First-principles data

With r²SCAN, we obtain for In6Ba11O3 (I4/mcm) a shortest Ba–O bond length of 2.71 Å and a d_NN(In–In) of 2.87 Å.
With r²SCAN, we obtain for CaIr2Zn4 (I4/mmm) a d_NN(Zn–Zn) of 2.47 Å, a shortest Ir–Zn bond length of 2.67 Å and a shortest Ca–Zn bond length of 2.73 Å.
Calculations on MoTl3F7 (Cm) with r2SCAN+U yield a shortest Mo–F bond length of 2.00 Å and a shortest Tl–F bond length of 2.60 Å.
Calculations on AgCa3O (Pm-3m) with r²SCAN yield a shortest Ca–O bond length of 2.40 Å and a shortest Ca–Ag bond length of 3.40 Å.
Calculations on RaCdOSe (P63mc) with r2SCAN+rVV10 yield a shortest Cd–O bond length of 2.11 Å, a shortest Ra–O bond length of 2.63 Å and a shortest Cd–Se bond length of 2.70 Å.
Calculations on MgCaBa3 (Cmcm) with r²SCAN yield a shortest Ba–Ca bond length of 3.92 Å and a shortest Ba–Mg bond length of 3.92 Å.
Calculations on VNaCsCl6 (C2) with r2SCAN+U+rVV10 yield a shortest V–Cl bond length of 2.30 Å, a shortest Na–Cl bond length of 2.72 Å and a shortest Cs–Cl bond length of 3.40 Å.
Calculations on Np3CaRb4O12 (Im-3m) with r²SCAN yield a shortest Np–O bond length of 1.93 Å, a shortest Ca–O bond length of 2.38 Å and a shortest Rb–O bond length of 3.05 Å.
Calculations on GaNi2LaGe (P4/nmm) with r²SCAN yield a shortest Ni–Ge bond length of 2.41 Å, a shortest Ni–Ga bond length of 2.46 Å and a shortest La–Ni bond length of 3.19 Å.
Calculations on C10H11N3O2 (P-1) with r2SCAN+rVV10 yield a shortest H–N bond length of 1.02 Å, a shortest C–H bond length of 1.08 Å, a shortest O–N bond length of 1.24 Å and a shortest C–N bond length of 1.29 Å.
Calculations on Er2B2O5Cl2 (Pbam) with r²SCAN yield a shortest B–O bond length of 1.34 Å, a shortest Er–O bond length of 2.15 Å and a shortest Er–Cl bond length of 2.63 Å.
With r2SCAN+U, we obtain for MgCo5(P2O7)4 (P-1) a shortest P–O bond length of 1.48 Å, a shortest Co–O bond length of 1.82 Å and a shortest Mg–O bond length of 1.98 Å.
Calculations on Bi2Pd3Sb2 (C2/m) with r²SCAN yield a shortest Pd–Sb bond length of 2.72 Å and a shortest Pd–Bi bond length of 2.78 Å.
Calculations on PtPd3Sr2 (R-3m) with r²SCAN yield a shortest Pd–Pt bond length of 2.77 Å and a shortest Sr–Pd bond length of 3.24 Å.
Calculations on GaKSe2 (C2/c) with r2SCAN+rVV10 yield a shortest Ga–Se bond length of 2.40 Å and a shortest K–Se bond length of 3.26 Å.
Calculations on MgBaSe2 (Pnma) with r2SCAN+rVV10 yield a shortest Mg–Se bond length of 2.59 Å and a shortest Ba–Se bond length of 3.23 Å.